Computed values

When Mo₂O₃ (space group No. 167) is calculated with HSE06, the calculated electronic band gap is 0.39 eV.
We ran an optimally tuned hybrid with spin-orbit coupling on LaYO₂(O₂) (space group No. 8) and found that its calculated electronic band gap is 6.66 eV.